Computed values

Lu2Hf6O15 (lutetium hafnium oxide) in P1 by r2SCANh → computed band-gap energy 5.95 eV
Hg3PI3 in Pm by DFT-HSE06 → computed band-gap energy 1.71 eV
CsPt2Se3 (cesium platinum selenide) in R-3m by DD-r2SCANH with spin-orbit coupling → computed band-gap energy 1.65 eV
Pb3CdCl8 in R-3m by DFT-HSE06 → computed band-gap energy 3.80 eV
Li3CuMo2O8 (lithium copper molybdenum oxide) in R-3m by DFT-PBEsol → computed band-gap energy 1.13 eV
Ga2Zr4NbN3 in R3m by DFT-PBE → computed band-gap energy 0.00 eV
KTlHgF6 (potassium thallium mercury fluoride) in P-6 by DFT-HSE06 → computed band-gap energy 3.53 eV
Rb2Ac2SeS3 in Pm by HSE06 with spin-orbit coupling → computed band-gap energy 3.40 eV